Calculated properties

Crystal  Symmetry  Case  Method  Remark  Result
Ni/Si-terminated NiSi(111) with one Ni atom 1.7 Å below the surface replaced by Hf  -  axes b < a < c, Hf relaxes off the site  RPBE on rescaled rev-vdW-DF2 geometries  the same calculation in rev-vdW-DF2 missed its lab check on pure metals; a host atom moved far off its site; reference state: metastable, as a structure with a displaced host atom lies lower  segregation energy relative to the equivalent site 4.0 Å below the surface (negative if this site is favored) -1.03 eV
AlSb  F-43m  coherent twin boundary on (111), a rotation twin, under 2% tensile biaxial strain in the plane, repeated every 36 Å  r²SCAN  not checked against measurements; a shift away from the gap comes only from the repetition  calculated decrease in band gap 0.049 eV; valence band edge shift with respect to the perfect crystal -0.003 eV; conduction-band-edge shift with respect to the defect-free crystal, ΔE_CBM -0.051 eV
F⁻-mediated splitting of Al(OH)2(H2O)-NHAl(OH)2(H2O) (AlN model cluster) at its Al–N bond under aqueous conditions  -  3 further explicit waters, etchant at 1 mol/L, a path on which the metal first binds the new group  ωB97M-V/SMD//B3LYP-D4  this method missed its lab check; the metal has fewer neighbors than in many solids, so may react far more easily than its film; the metal may hold too few waters; ωB97M-V's barriers on metals are below measured ones; forms with a further bridge, which can be much lower, were left out  Gibbs free energy barrier at 25 °C (largest rise from the reactants or any preceding minimum) 51.5 kJ mol⁻¹; log10 of the reaction rate per bond in 1/s from the Eyring equation at 25 °C with 1 M etchant 3.8
an isolated pair of neutral B and Pt atoms  -  lowest electronic state found, relative to the separate atoms  scalar-relativistic ωB97M-V  not checked against measurements  interaction energy at a separation of 0.5 Å 613.4 eV; interaction energy at a separation of 0.6 Å 345.5 eV; interaction energy at a separation of 0.7 Å 201.2 eV